Computed values

r2SCAN on HSE06 geometries run on monoclinic HfO2 (space group P21/c), Ca on Hf's site next to W on Hf's site, charge -1, spin 1/2, about C1 symmetry, nucleus: Hf with 7 O at 2.03 to 2.33 Å, 3.4 Å from the atom with the most spin finished: site spin magnetisation (Voronoi-cell integration) = 0.010 electrons
r2SCAN on HSE06 geometries run on cubic yttrium(III) oxide (space group Ia-3), substitutional Bi on the Y site, charge -3, spin 1/2, on the Y site with 6 O at a mean 2.28 Å, about C1 symmetry, nucleus: Bi with 2 O at 2.36 to 2.41 Å, part of the defect and with the most spin (remark: this charge is never the stable one) finished: site spin magnetisation (Voronoi-cell integration) = 0.483 electrons